When an In dangling bond (backed by two As and one O) with added F near the interface of HfO2 on In-terminated InAs(001) (0.2 Å into the InAs from interface 1, the upper cation-terminated (001) face of InAs against HfO2) is calculated with hybrid DFT (HSE06) (remark: one site in one model; shallow levels aren't counted; a lower structure may be missing; the passivant also bonds to other atoms), the stable charge state q for E_F anywhere in the InAs band gap is 0.00 e.